SrOsRuO6 (#149) by PBEsol+DMFT -> largest persistent d-electron local moment in the paramagnet 0.178 μB, largest instantaneous d-shell moment m_inst 1.473 μB
NbRu2Ni (#123) by PBEsol+DMFT -> largest persistent d-electron local moment in the paramagnet 0.132 μB, largest instantaneous d-shell moment m_inst 1.706 μB, ratio of the quasiparticle effective mass to the band mass 1.219
W3MoC4 (Pmm2) by PBEsol+DMFT -> largest persistent d-electron local moment in the paramagnet 0.074 μB, largest instantaneous d-shell moment m_inst 1.701 μB, ratio of the quasiparticle effective mass to the band mass 1.015
VSe2 (#160), at 2 GPa by PBEsol+DMFT -> largest persistent d-electron local moment in the paramagnet 0.551 μB, largest instantaneous d-shell moment m_inst 1.867 μB, ratio of the quasiparticle effective mass to the band mass 1.565
Ta2CoRu5 (I4/mmm), at 1.5 GPa by PBEsol+DMFT -> largest persistent d-electron local moment in the paramagnet 0.337 μB, largest instantaneous d-shell moment m_inst 1.540 μB, ratio of the quasiparticle effective mass to the band mass 1.276
BaMnSnSb (Cmcm) by PBEsol+DMFT -> largest persistent d-electron local moment in the paramagnet 3.633 μB, largest instantaneous d-shell moment m_inst 3.743 μB
SrMoIr (#129) by PBEsol+DMFT -> largest persistent d-electron local moment in the paramagnet 0.178 μB, largest instantaneous d-shell moment m_inst 1.785 μB, ratio of the quasiparticle effective mass to the band mass 1.100
Fe3Ni3Sb2As (#174) by PBEsol+DMFT (remark: not the ground state) -> largest persistent d-electron local moment in the paramagnet 2.101 μB, largest instantaneous d-shell moment m_inst 2.491 μB
ZrNbAl3Ga (R3m) by PBEsol+DMFT -> largest persistent d-electron local moment in the paramagnet 0.082 μB, largest instantaneous d-shell moment m_inst 1.741 μB, ratio of the quasiparticle effective mass to the band mass 1.039
BaRh2Ga (#166) by PBEsol+DMFT -> largest persistent d-electron local moment in the paramagnet 0.089 μB, largest instantaneous d-shell moment m_inst 1.149 μB, ratio of the quasiparticle effective mass to the band mass 1.165
VMoN (#157), on the lattice of TiMoN by PBEsol+DMFT -> largest persistent d-electron local moment in the paramagnet 0.314 μB, largest instantaneous d-shell moment m_inst 1.853 μB, ratio of the quasiparticle effective mass to the band mass 1.317
CuO (F-43m), +1.2% uniaxial strain along [110] by PBEsol+DMFT -> largest persistent d-electron local moment in the paramagnet 0.935 μB, largest instantaneous d-shell moment m_inst 0.972 μB
ScNb2Al (#123) by PBEsol+DMFT -> largest persistent d-electron local moment in the paramagnet 0.104 μB, largest instantaneous d-shell moment m_inst 1.754 μB, ratio of the quasiparticle effective mass to the band mass 1.093
VCr3 (#71) by PBEsol+DMFT -> largest persistent d-electron local moment in the paramagnet 0.111 μB, largest instantaneous d-shell moment m_inst 1.955 μB, ratio of the quasiparticle effective mass to the band mass 1.229
Na3NbSe4 (I-43m) by PBEsol+DMFT -> largest persistent d-electron local moment in the paramagnet 0.024 μB, largest instantaneous d-shell moment m_inst 1.665 μB
Mo2MnVPt4 (#65) by PBEsol+DMFT -> largest persistent d-electron local moment in the paramagnet 3.097 μB, largest instantaneous d-shell moment m_inst 3.390 μB